At the GGA-PBE level, Ga substituting for Ge (site 1 of 2) in GeSe2 (space group Fdd2) (1 in 12) (remark: doubtful: it includes the strain energy of another functional's geometry) shows a substitution energy E_sub of -0.17 eV. At the rev-vdW-DF2 level, the Pd_Li defect in tetragonal Li1 O2 V1 (space group P4/mmm) (sublattice concentration 1/8) (remark: doubtful: it includes the strain energy of another functional's geometry) shows a substitution energy E_sub of 6.65 eV. At the PBE+D3(BJ) level, the Te_Br defect in CdI2-type magnesium dibromide ((0001)-oriented, in-plane biaxial strain of -0.5%, 1 of 18 sites doped) shows a substitution energy E_sub of 3.34 eV. At the r²SCAN+rVV10 level, the Sb_Te defect in hexagonal S2 Te2 W1 Zr1 (space group P6̄m2) (sublattice concentration 1/8) (remark: doubtful: it includes the strain energy of another functional's geometry) shows a substitution energy E_sub of 1.31 eV. At the r²SCAN level, the Sr_Ba defect in tetragonal Ba1 Pt1 Si3 (space group I4mm) (sublattice concentration 1/5) shows a substitution energy E_sub of -0.19 eV. At the PET-MAD-S 1.6 (machine-learned potential) level, a vanadium atom occupying a Ti lattice site in hexagonal B4 Hf1 Ti1 (space group P6/mmm) (sublattice concentration 1/4) shows a substitution energy E_sub of 1.04 eV. At the SevenNet-0+D3(BJ) (machine-learned potential) level, the Cd_Al defect (site 1 of 2) in monoclinic Al4 Ga1 Sb5 (space group Cm) (sublattice concentration 1/12) shows a substitution energy E_sub of 0.18 eV. At the SevenNet-l3i5 (machine-learned potential) level, the Si_C defect in Zr₂CSn MAX phase (sublattice concentration 1/8) shows a substitution energy E_sub of 1.42 eV. According to GGA-PBEsol, the In_Si defect (site 1 of 3) in orthorhombic Ge1 Si1 (space group Imm2) (sublattice concentration 1/15) has a substitution energy E_sub of 0.92 eV. At the r²SCAN+SOC level, the Al_Si defect (next to 1 Mo, 5 Pt and 2 Si) in orthorhombic Mo1 Pt2 Si3 (space group Pmc2₁) (sublattice concentration 1/12) (remark: doubtful: it includes the strain energy of another functional's geometry) shows a substitution energy E_sub of -0.43 eV. At the GGA-PBEsol level, the Sb_Bi defect in tetragonal Bi1 La2 O2 (space group I4/mmm) (sublattice concentration 1/5) shows a substitution energy E_sub of -0.07 eV. At the GGA-PBE level, the S_N defect in willemite-II trisilicon tetranitride (sublattice concentration 1/16) shows a substitution energy E_sub of 5.07 eV.